DFT results

GaAl6P7 (space group R3m, No. 160) by DFT (PBEsol) (remark: doubtful: it includes the strain energy of another functional's geometry) -> formation energy -0.54 eV/atom
YScTa2O8 (space group C2, No. 5), +1.5% (001) biaxial strain, out-of-plane dimension fixed by DFT (PBE) -> energy relative to the unstrained structure 4.670 meV/atom, direction-averaged in-plane stress σ_ip (positive for tension) 4.632 GPa
ordered Ge0.5Si0.5O2 (space group P21, No. 4) by SevenNet-0 (machine-learned potential) -> atomic volume 16.2 Å3/atom
3R-GaSe, -0.75% (0001) biaxial strain by MACE-MPA-0+D3(BJ) (machine-learned potential) -> energy relative to the unstrained structure 0.977 meV/atom, direction-averaged in-plane stress σ_ip (positive for tension) -0.869 GPa
PdNiAg2 (space group Pmmm, No. 47), +1.6% (010) biaxial strain by DFT (PBEsol) -> net magnetic moment μ 0.11 μB/atom
Pt3PdSi4 (space group Pm), +0.75% biaxial strain in the (010) plane by DFT-LDA -> a-axis lattice constant 5.581 Å, cell parameter along the b axis 3.537 Å, c-axis lattice parameter 5.971 Å, mass per unit volume 11.33 g/cc, mean distance to the closest neighbouring atom 2.419 Å, minimum first-shell coordination distance d_min of Pt 2.410 Å
1T-FeI2, [11-20] axis strained uniaxially by +2% by r2SCAN+rVV10 -> net magnetic moment μ 0.00 μB/atom
ordered Sn0.25Ge0.75Se (space group Cc, No. 9) by HSE06 hybrid DFT -> calculated band gap E_g 1.15 eV